First-principles data

[optB86b-vdW] 4-layer stack of H-MoTe2 in AbA CaC AbA BaB stacking, stacking notation starts at the bottom, capitals mark anions (remark: not checked against measurements): site-averaged electrostatic potential difference φ_2 − φ_1 (layers indexed bottom to top) = 60.4 mV, site-averaged electrostatic potential difference φ_3 − φ_2 (layers indexed bottom to top) = -51.4 mV, site-averaged electrostatic potential difference φ_4 − φ_3 (layers indexed bottom to top) = -10.6 mV
[r²SCAN+rVV10] 4-layer WS2 slab with the stacking sequence AbA BcB CbC BaB, stacking notation starts at the bottom, capitals mark anions (remark: not checked against measurements): site-averaged electrostatic potential difference φ_2 − φ_1 (layers indexed bottom to top) = -46.8 mV, 2D electron density gained by layer 2 from layer 1 beneath it = 1.61 ×10¹² cm⁻², site-averaged electrostatic potential difference φ_3 − φ_2 (layers indexed bottom to top) = -0.3 mV, 2D electron density gained by layer 3 from layer 2 beneath it = -0.06 ×10¹² cm⁻², site-averaged electrostatic potential difference φ_4 − φ_3 (layers indexed bottom to top) = -60.3 mV, 2D electron density gained by layer 4 from layer 3 beneath it = 1.70 ×10¹² cm⁻²
[LDA] 3-layer stack of BN in Ab Bc Cb stacking, stacking notation starts at the bottom, capitals mark anions (remark: not checked against measurements): site-averaged electrostatic potential difference φ_2 − φ_1 (layers indexed bottom to top) = 160.8 mV, site-averaged electrostatic potential difference φ_3 − φ_2 (layers indexed bottom to top) = -12.6 mV
[rev-vdW-DF2 with spin-orbit coupling] 5-layer stack of WSe2 in AbA CaC BcB CaC AbA stacking, stacking notation starts at the bottom, capitals mark anions (remark: not checked against measurements): site-averaged electrostatic potential difference φ_2 − φ_1 (layers indexed bottom to top) = 61.3 mV, site-averaged electrostatic potential difference φ_3 − φ_2 (layers indexed bottom to top) = 51.5 mV, site-averaged electrostatic potential difference φ_4 − φ_3 (layers indexed bottom to top) = -51.5 mV, site-averaged electrostatic potential difference φ_5 − φ_4 (layers indexed bottom to top) = -61.3 mV
[LDA] 4-layer MoS2 slab with the stacking sequence AbA BcB CbC BaB, stacking notation starts at the bottom, capitals mark anions (remark: not checked against measurements): site-averaged electrostatic potential difference φ_2 − φ_1 (layers indexed bottom to top) = -68.8 mV, site-averaged electrostatic potential difference φ_3 − φ_2 (layers indexed bottom to top) = -1.9 mV, site-averaged electrostatic potential difference φ_4 − φ_3 (layers indexed bottom to top) = -93.8 mV
[optB86b-vdW] MoSe2 (4 layers, stacked AbA BcB CaC AbA), stacking notation starts at the bottom, capitals mark anions (remark: not checked against measurements): site-averaged electrostatic potential difference φ_2 − φ_1 (layers indexed bottom to top) = -42.1 mV, site-averaged electrostatic potential difference φ_3 − φ_2 (layers indexed bottom to top) = -52.5 mV, site-averaged electrostatic potential difference φ_4 − φ_3 (layers indexed bottom to top) = -60.2 mV
[HSE06 on r²SCAN+rVV10 geometries] 6-layer stack of InSe in AbbA BccB AbbA BccB AbbA BccB stacking, stacking notation starts at the bottom, capitals mark anions (remark: not checked against measurements): site-averaged electrostatic potential difference φ_2 − φ_1 (layers indexed bottom to top) = 13.5 mV, site-averaged electrostatic potential difference φ_3 − φ_2 (layers indexed bottom to top) = 1.5 mV, site-averaged electrostatic potential difference φ_4 − φ_3 (layers indexed bottom to top) = -0.4 mV, site-averaged electrostatic potential difference φ_5 − φ_4 (layers indexed bottom to top) = -0.6 mV, site-averaged electrostatic potential difference φ_6 − φ_5 (layers indexed bottom to top) = -13.5 mV